DFT results

## SrO (Fm-3m), (110) cleavage, stepped cleavage surface, 5.16 Å × 7.30 Å surface cell
r²SCAN+rVV10 on r²SCAN geometries results
remark: not checked against measurements
relaxed work of separation (both faces together, for the lowest structure found in r2SCAN): 2.27 J/m²

## Bi2O2Se (I4/mmm), (101) cleavage, anti-ThCr2Si2-type structure, cut between atomic planes 1.10 Å apart, with Bi outermost on both sides
r²SCAN+rVV10 on r²SCAN geometries results
remark: not checked against measurements
relaxed work of separation (both faces together, in the 1×1 cell): 1.337 J/m²
rigid work of separation (both faces together, unrelaxed): 2.10 J/m²
peak traction (in rigid separation, estimated at r2SCAN's peak opening): 11.5 GPa

## Cu (Fm-3m), cleavage fracture on a (111) plane decorated with Sn_Cu substitutional defects, Sn coverage 6.03 atoms nm⁻² or 1 per 3 primitive 1×1 cells, no net cell charge, cleavage through a 2.06 Å interlayer gap
DFT (r2SCAN) results
remark: not checked against measurements
relaxed work of separation (both faces together): 1.685 J/m²

## SiO2 (P3121), (01-11) cleavage, α-quartz structure, with a stepped cut in a cell of 7.31 × 9.83 Å at 110°
HSE06 on r²SCAN geometries results
remark: not checked against measurements; the slab may have begun to change phase, so it may depend on the thickness; the clean faces are a reconstruction, which may need heat to form; may depend on the slab's thickness; the indices depend on the axes' setting, which may be turned 180° about c from the usual one
relaxed work of separation (both faces together, for the lowest structure found in r2SCAN): 2.20 J/m²